Simulation summary

TiNF in P4/nmm, tetragonal, wavelength: 850, thickness: 1500, diameter: 30, bias: 3, gap: HSE06, bands: hse06 | a photodiode's simulation (drift-diffusion, with HSE06's gap and carriers and r²SCAN+rVV10's spectrum) (remark: for evenly absorbed light, since the calculation absorbs none) | saturation photocurrent density 2874.9 A/cm²
Ga3AlO6 in R3, rhombohedral | a photodiode's simulation (drift-diffusion, with HSE06's gap and AMSET on r²SCAN's bands) | saturation photocurrent density 4001.2 A/cm² | quantum efficiency at a wavelength of 193 nm 100 %